DFT results

1. ZnSiN2 (space group R3m), (11-20) surface, 6.1 Å film: DFT-PBE (remark: doubtful: it includes the strain energy of another functional's geometry) E_surf 1.00 J m⁻²
2. InGaSTe(100) (space group Pmn21), 4.1 Å film: DFT-PBEsol E_surf 0.18 J m⁻²
3. hcp Ni(0001), 18.1 Å film: PET-OMat-S (machine-learned potential) E_surf 1.95 J m⁻² [measured: Ni (Fm-3m): mean surface energy 2.28 J/m² (solid-vapor surface)]
4. InGa4PSb4(010) (space group Cm), 4.3 Å film: PBEsol+D3(BJ) (remark: doubtful: it includes the strain energy of another functional's geometry) E_surf 0.70 J m⁻²